Computed values

PET-OMAD-S (machine-learned potential) run on ZrCoGe in Pnma, orthorhombic, uniaxial [010] strain of +2%, laterally clamped finished: strain energy = 4.136 meV per atom, uniaxial stress (tension positive) = 4.350 GPa
vdW-DF2 run on KInBiH in P3m1, trigonal finished: C44 = 9.19 GPa, Poisson's ratio (Hill) = 0.254, polycrystalline P-wave velocity = 2.523 km/s, polycrystalline transverse sound velocity = 1.450 km/s, Θ_D (elastic) = 150.5 K
HSE06 run on Cs3K2AgSb2 in R-3m, rhombohedral, (10-10) plane strained biaxially by -1.2% finished: a-axis length = 6.314 Å, c-axis lattice parameter = 29.38 Å, density = 4.107 g cm⁻³, average nearest-neighbor distance = 3.332 Å, minimum distance from Cs to its nearest neighbors = 3.724 Å, maximum distance from Cs to its first-shell neighbors = 4.471 Å
r2SCAN run on CdTiN2 in Pna2_1, orthorhombic, same cell size and shape as ZnTiN2 finished: orientationally averaged effective hole mass (harmonic average) = 1.308 m₀
TASK run on GeHfO3 in Pm-3m, cubic, P = 6 GPa (remark: doubtful) finished: orientationally averaged effective hole mass (harmonic average) = 2.183 m₀
r2SCAN run on Rh4NiCu5 in P3m1, trigonal, (0001) plane strained biaxially by +0.5% finished: average volume per atom = 12.6 Å³ per atom
PBEsol+DMFT run on VMoNi12In2 in I4/mmm, tetragonal finished: largest lasting magnetic moment of any d shell in the paramagnetic regime = 0.283 μ_B, largest equal-time local magnetic moment of any d shell = 1.902 μ_B, quasiparticle mass renormalisation = 1.408
HSE12s run on AgGaSe2O8 in C2/m, monoclinic, +2.4% axial strain in the [001] direction finished: computed bandgap energy = 3.78 eV